Computed values

Q: What does r2SCAN+rVV10 give for a Cl atom (bonded to Zr, and to Ta of the surface; one of 4 alike) of intact adsorbed ZrCl4 on bare cubic TaN(100), distorted (coverage 0.65 per nm²) (remark: the thin slab distorts; the surface is metastable, as it has a lower form)?
A: The d(Cl–Zr) is 2.56 Å, the Cl–Ta(surf) bond length is 2.54 Å and the vertical distance above the highest heavy atom of the adsorbate-free surface is 1.9 Å.